HfTi2VO8 (Cm), (001)-plane biaxial strain: +3%
functional: PBE+U
calculated band gap: 1.68 eV

PtCo3Ge2Si2 (Pm), at 6 GPa
functional: r²SCAN
calculated band gap: 0.00 eV